Calculated properties

| crystal | case | theory | remark | log rate (base 10, s⁻¹ per free site) with the gas at 1 Torr as the initial state, at 100 °C | log rate (base 10, s⁻¹ per free site) with the gas at 1 Torr as the initial state, at 200 °C | log rate (base 10, s⁻¹ per free site) with the gas at 1 Torr as the initial state, at 300 °C | log rate (base 10, s⁻¹ per free site) with the gas at 1 Torr as the initial state, at 400 °C |
|---|---|---|---|---|---|---|---|
| AlN(10-10) fully covered by NH2 on the top Al sites and H on the top N sites, one per site | reaction N-AlEt2* + NH3 → N-AlEt(NH2)* + C2H6 (co-reactant's ligand exchange; following N-H* + AlEt3 → N-AlEt2* + C2H6; the grafted Al is bonded to one N and one NH2 of the surface), lateral cell area of 0.93 nm² | transition-state theory on RPBE//r²SCAN+rVV10 | r2SCAN+rVV10 missed its lab check on barriers; a higher saddle may lie on the way | -11.8 | -8.8 | -6.9 | -5.5 |